Crystal  Symmetry  Case  Method  Remark  Result
OH/TiC(100), clean surface  -  coverage 0.82 per nm², reacted: split into O (on C and Ti) and H (on C), 1 O-H bond opened  RPBE  the same calculation in r2SCAN+rVV10 missed its lab check; other products may be lower  reaction energy for chemisorption from the gas, with reaction at the surface (negative = exothermic) -3.10 eV
amorphous In-Ga-Zn-O (In:Ga:Zn = 2:3:1)  -  O atom (neighbours Ga at 1.85 Å (which has 4 O), Ga at 1.86 Å (4 O), In at 2.13 Å (5 O); 3.92 Å from the defect) at an O vacancy (charge 0; the missing O was bonded to 1 In and 3 Ga; nearest metals In at 1.8 Å, Ga at 2.0 Å, Ga at 2.3 Å, Ga at 2.3 Å and Zn at 3.5 Å)  LAK with a full core hole on r²SCAN geometries  such values missed their lab check; a learned potential made the glass  defect-induced shift of the same atom's O K-edge onset 0.21 eV; centre-of-gravity shift of the O K-edge absorption spectrum with respect to the same atom in the defect-free cell -0.27 eV
hydroxylated monoclinic HfO₂(-111) with terminal and bridging OH densities of 2.3 and 2.3 nm⁻² respectively  -  band of the rock of CH3 bonded to C (mixed with the twist of CH2 bonded to C and Ga; bend of OH bonded to Ga and Hf; 4 modes per cell) at the reacting site after the step O-H* + GaEt3 → O-GaEt2* + C2H6, 1.3 nm² cell  r²SCAN+rVV10  the product may have lower forms  band composition (share of the assigned motion) 43 %
rock salt Al0.67Sc0.33N with C on 2.08% of the anion sites and O on 2.08% of the anion sites  -  stress-free, one quasi-random Al32Sc16CN46O cell  PBEsol  the same calculation in r2SCAN+rVV10 missed its lab check  ΔE vs. wurtzite (B4) 32.8 meV per formula unit
α-cristobalite SiO2(101) with 4.9 single silanols per nm²  -  reaction B-O-H* + AlMe3 → B-O-AlMe2* + CH4 (next cycle's ligand exchange; following O-H* + BCl3 → O-BCl2* + HCl and then O-BCl2* + H2O → O-BCl(OH)* + HCl and then O-BCl(OH)* + H2O → O-B(OH)2* + HCl; the grafted B is bonded to one O of the surface), 1.63 nm² cell  r²SCAN+rVV10  other bonds change too  ZPE correction to the reaction energy from separated reactants to separated products 0.08 eV
TS3 (aq.) of Si-Ge bond hydrolysis in cluster Si(GeH₃)(OH)F-GeH₃ modelling SiGe by neutral water  -  3 further explicit waters, in pure water, associative path; at this point: 2 H transfers  ωB97M-V/SMD//B3LYP-D4  -  IAO partial charge of the central Si 1.61 e; IAO partial charge of the leaving germanium atom -0.15 e
Si₂N₂O  -  primary knock-on nitrogen atom, sinoite structure, axes c < b < a, bonded to 3 Si, 200-atom cell at 0 K, kicked about 3° off the line of one of its bonds, towards that neighbour, 3° from pointing at a bonded neighbour, 167° from the c axis, on a line that passes 0.1 Å from the Si atom 1.7 Å ahead  r²SCAN molecular dynamics  not checked against measurements  stored defect energy after relaxation (74 eV PKA) 9.47 eV
h-BN  P63/mmc  Li on B's site  DD-RSH-CAM  -  shortest Li–N bond length, q = +1 1.95 Å; off-centre displacement of the Li atom at charge +1 1.27 Å
amorphous In-Ga-Zn-O (In:Ga:Zn = 3:2:1)  -  In atom (bonded to 5 O and 1 H; to 5 O without the defect; 2.22 Å from the defect) at an O vacancy holding one H (charge -1; as H on metal; the missing O was bonded to 2 In, 1 Ga and 1 Zn; nearest metals Ga at 1.9 Å, Zn at 2.1 Å, In at 2.2 Å, In at 2.4 Å and In at 3.6 Å)  HSE06 on r²SCAN geometries  such values missed their lab check, which had only other elements; a learned potential made the glass; it may ionize in a larger cell; metals trap two of the electrons, and in HSE06 such forms are almost never as stable as charge +1  ¹¹⁵In NQCC (C_Q) -309 MHz
amorphous InZnO_x (In/Zn = 1/5)  -  In atom (with a share of the trapped electrons; neighbours O at 2.12, 2.15 and 2.20 Å; nearest metal Zn at 2.73 Å; 4.56 Å from the defect) at interstitial H (charge -1; as a hydroxyl; nearest metals Zn at 2.4 Å, Zn at 2.6 Å, Zn at 2.7 Å, Zn at 2.9 Å and Zn at 3.0 Å)  r²SCAN  such values missed their lab check, which had only other elements; a learned potential made the glass; it may ionize in a larger cell; metals trap two of the electrons, and in HSE06 such forms are almost never as stable as charge +1  ¹¹⁵In NQCC (C_Q) -225 MHz; η (EFG) 0.65
all-amorphous HfO₂-on-InGa₃Zn₂O₈ stack  -  O atom (bonded to 1 H at 0.97 Å and 2 Hf at 2.15 to 2.18 Å; bonded to the added H; 0.1 Å into the amorphous InGa3Zn2O8 from the interface) at an O vacancy with added 2 H (charge +4; 1.0 Å into the amorphous HfO2 from the interface) in a stack  HSE06  one small model of the interface; includes a wider rearrangement of the stack; the passivant doesn't stay bonded at the defect  IAO partial charge on O in the ground state -0.76 e
MgO  No. 225  decohesion between adjacent (111) planes, cut between atomic planes 1.21 Å apart, with O outermost on one side and Mg on the other  PBEsol on rescaled r²SCAN geometries  not checked against measurements; may depend on the slab's thickness  ideal work of separation to form two surfaces relaxed with (1×1) periodicity 11.42 J m⁻²; ideal work of separation W_sep to create two unrelaxed surfaces 11.74 J m⁻²
amorphous In-Ga-Zn-O (In:Ga:Zn = 1:1:4)  -  In atom (neighbours O at 2.06, 2.08 and 2.08 Å; nearest metal Zn at 3.07 Å; 1.89 Å from the defect) with the most spin in its sphere at an O vacancy with one H 3.6 Å away (charge 0; as H on metal; the missing O was bonded to 2 In and 2 Zn; the metals nearest to the vacant site are In at 1.9 Å, In at 2.2 Å, Zn at 2.3 Å, Zn at 2.5 Å and In at 3.5 Å)  r²SCAN  a learned potential made the glass; it may ionize in a larger cell; this form is never the stable one in HSE06  atomic s spin population ρs in the PAW sphere 0.076 electrons; α minus β p-electron population in the atom's PAW sphere 0.068 electrons; d-projected spin population within the atomic PAW sphere 0.011 electrons
Ir  No. 225  Si on one Ir site paired with O displaced from the center of a second, vacant Ir site, 108-site supercell, 1.70 Å apart, on lattice sites 2.72 Å apart, sharing no host neighbours, O beside 2 Ir  r²SCAN  -  d_min(O-Ir) 2.03 Å; off-center displacement of O 1.52 Å
prereaction complex for gas-phase formation of Ru(CH₃O)₂F₃ and HF from Ru(CH₃O)F₄ and CH₃OH by protonolysis  -  quartet  ωB97M-V//ωB97X-D3(BJ)  not checked against measurements  298 K enthalpy referenced to the isolated reactants -132.1 kJ/mol
tetragonal GeO₂  -  silicon replacing oxygen  DD-RSH-CAM  -  shortest Si–O bond length, q = +6 1.67 Å; off-centre displacement of the Si atom at charge +6 1.56 Å
the gas-phase ligand exchange SiH3N(CH3)2 + Si(CH3)3(N(CH3)2) → SiH2(N(CH3)2)2 + SiH(CH3)3  -  -  PW6B95-D3(BJ)//ωB97X-D3(BJ)  not checked against measurements  heat of reaction ΔH at 298 K -15.7 kJ/mol
monoclinic ZrO₂  No. 14  pair made of germanium replacing zirconium and nitrogen replacing oxygen, in its lowest form at each charge  HSE06  not checked against measurements  shift of the defect formation energy on -1.5% hydrostatic volume change, q = -1, Fermi level pinned at the valence band maximum 19 meV; shift of the defect formation energy on +1.5% hydrostatic volume change, q = -1, Fermi level pinned at the valence band maximum -5 meV; formation enthalpy change of the defect in charge state -1 with +2% equibiaxial strain in the (001) plane, Fermi energy at the valence-band edge -13 meV; ΔEf (q = -1, EF = E_VBM) at -1% strain under uniaxial stress along [100] 72 meV; ΔEf (q = -1, EF = E_VBM) at +1% strain under uniaxial stress along [100] -74 meV
Mg on Pd's site in amorphous Pd80Si20  -  mean over sites  PBEsol on r²SCAN geometries  not checked against measurements; a learned potential made the glass; some hops differ from the host atom's; only 2 sites gave a value; sites were chosen for an easy hop of the host's atom  solute–vacancy binding energy for an adjacent Pd vacancy (positive = attraction) 0.13 eV
initially bare Si(100), with buckled dimers (p(2×2)), after adding 10.2 Cl per nm²  -  one impact of a neutral 35 eV Ar atom, incident along the normal, on a line that passes 1.55 Å from Cl 0.7 Å below the top and 1.81 Å from Cl 1.9 Å below the top, slab at 0 K, depths below the host's highest atom, negative above it  r²SCAN molecular dynamics  one trajectory, not a mean  depth z of the projectile 33.6 fs into the simulation 1.15 Å; depth z of the projectile 36.3 fs into the simulation 1.38 Å; depth z of the projectile 79.3 fs into the simulation 3.95 Å; depth z of the projectile 270.3 fs into the simulation 3.23 Å; depth z of the projectile 495.3 fs into the simulation 0.70 Å; depth z of the projectile 648.3 fs into the simulation -2.40 Å
amorphous GaZnO_x (Ga/Zn = 1/1)  -  O atom (neighbours Ga at 1.85 Å (which has 4 O), Zn at 1.93 Å (4 O), Zn at 2.09 Å (3 O), Zn at 2.13 Å (3 O); 3.22 Å from the defect) at an O vacancy (charge 0; the missing O was bonded to 1 Ga and 3 Zn; nearest metals Zn at 1.5 Å, Zn at 1.6 Å, Zn at 1.9 Å, Ga at 1.9 Å and Zn at 3.7 Å)  r²SCAN with half a core hole  such values missed their lab check; a learned potential made the glass  defect-induced shift of the same atom's O K-edge onset 0.05 eV; centre-of-gravity shift of the O K-edge absorption spectrum with respect to the same atom in the defect-free cell 0.31 eV
AlAs  -  pair made of carbon replacing arsenic and hydrogen in an interstitial position, charge 0, C3v symmetry, atom: the defect's H, with 1 C as neighbours  r²SCAN  -  on-site IFC along the stiffest principal axis (rest of the lattice fixed) 25.0 eV/Å²; second-largest eigenvalue of the single-atom Hessian (all other atoms frozen) 1.30 eV/Å²; smallest eigenvalue of the on-site force-constant matrix with all other atoms held fixed 1.24 eV/Å²; H − D isotopic difference in harmonic zero-point vibrational energy (ZPVE) 66 meV
unmodified AlN (10-10) surface  -  ordered monolayer of the sulfonic acid C12H26O3S (R-SO3H → RSO3* + H*, R = dodecyl, H* on a surface anion)  optB88-vdW on rev-vdW-DF2 geometries  this kind of calculation missed its lab check  coverage Γ of lowest E per molecule (tested at 2.59, 3.24 and 4.32) 3.24 molecules/nm²
vacuum-separated Hf₀.₅Zr₀.₅O₂ (001) slab containing 6 cation planes and constructed from the antipolar orthorhombic structure (space group Pbca)  -  indexed on a 10.0 × 5.2 × 5.1 Å cell, Hf and Zr in alternate planes, bare, doped with 2 Gd for Hf and 1 O vacancy per 53 Å² cell, dopants in the middle layers  r²SCAN on r²SCAN+rVV10 geometries  not checked against measurements; the doped film is only metastable; includes a rearrangement of a face  dopant formation energy with bixbyite Gd₂O₃ as source and monoclinic HfO₂ as sink 0.276 eV per Gd; magnitude of the change in the vacuum-level step ΔE_vac due to doping 0.50 eV
3C-SiC  F-43m  W on Si's site, net spin 1 μB at charge +1 and 2 μB at charge 0  DD-r²SCAN + one-dimensional multiphonon theory with HSE06 coupling  other routes probably dominate; such values missed their lab check badly, and real capture can be far faster  electron-capture cross section of the +1 charge state at 300 K, direct multiphonon process 4.3e-20 cm²
a free-standing (101) film of 6 cation layers cut from tetragonal (P42/nmc) Hf0.5Zr0.5O2  -  indexed on a 3.6 × 3.6 × 5.2 Å cell, Hf and Zr in alternate planes, bare, doped with 1 La for Hf and 1 F for O per 45 Å² cell, dopants in the second cation layer  r²SCAN+rVV10  this method missed its lab check; includes a move of the F to the surface; the doped film is only metastable with the dopants in the middle  E_seg vs. slab center (negative favors segregation) -0.228 eV per La
ZnO  -  pair made of silver replacing zinc and a zinc-site vacancy, charge -2, spin 1/2, about Cs symmetry, nucleus: O with 4 Zn at 1.95 to 1.98 Å, 4.75 Å from the atom with the most spin, mean of 2 alike  PBEsol on HSE06 geometries  -  e²qQ/h for ¹⁷O 0.49 MHz; integrated spin magnetization in the atom's Voronoi volume 0.010 electrons
amorphous In-Ga-Zn-O (In:Ga:Zn = 1:3:6)  -  In atom (with a share of the trapped electrons; neighbours O at 2.21, 2.24, 2.36 and 2.37 Å; nearest metal In at 3.07 Å; 2.1 Å from the defect) at an O vacancy holding one H (charge -1; as H on metal; the missing O was bonded to 3 In and 1 Zn; nearest metals In at 2.1 Å, Zn at 2.3 Å, In at 2.4 Å, In at 2.4 Å and In at 3.1 Å)  LAK on r²SCAN geometries  such values missed their lab check, which had only other elements; a learned potential made the glass; it may ionize in a larger cell; metals trap two of the electrons, and in HSE06 such forms are almost never as stable as charge +1  ¹¹⁵In NQCC (C_Q) -200 MHz; η (EFG) 0.50
β-Ga2O3  C2/m  Hf on Ga's site next to a vacancy of Ga, charge 0, spin 1, on the Ga site with 4 O at a mean 1.84 Å and the Ga site with 4 O at a mean 1.84 Å, about C2h symmetry  r²SCAN on HSE06 geometries  -  summed spin population Σρ(Ga) -0.04 electrons; summed spin population Σρ(Hf) 0.00 electrons; summed spin population Σρ(O) 2.04 electrons
H₃PO₄-mediated Si–Ge bond hydrolysis in Si(GeH₃)₃–GeH₃ (SiGe cluster model) in water  -  3 further explicit waters, etchant at 1 mol/L, direct path with no adduct  ωB97M-V/SMD//B3LYP-D4  this method missed its lab check; no saddle was found, so a constrained structure stands in for it  electronic energy of the first transition state relative to the separated reactants (Si-O forms, Si-Ge breaks and H transfer) 84.9 kJ/mol
amorphous InZnO_x (In/Zn = 5/1)  -  O atom (bonded to 4 In; 3.92 Å from the defect) at an O vacancy holding two H (charge +2; as one H on metal and a hydroxyl; the missing O was bonded to 2 In and 1 Zn; nearest metals Zn at 1.9 Å, In at 2.3 Å, In at 2.5 Å, Zn at 2.7 Å and In at 3.4 Å)  r²SCAN  such values missed their lab check; a learned potential made the glass  nuclear quadrupole coupling constant C_Q of ¹⁷O -1.84 MHz; η (EFG) 0.75
the first transition state in the aqueous cleavage of the In-O bond of In(OH)2(H2O)-OIn(OH)2(H2O) (a cluster model of In2O3) by HO2⁻ (keeping its O-O bond)  -  3 further explicit waters, etchant at 1 mol/L, a path on which the metal first binds the new group; at this point: In-O forms  B3LYP-D4/C-PCM  -  In–O_LG distance (LG: leaving group) 2.175 Å; unsigned wavenumber of the imaginary mode 80 cm-1; bond-forming In–O distance 3.105 Å; entering group–reaction centre–leaving group angle 84 deg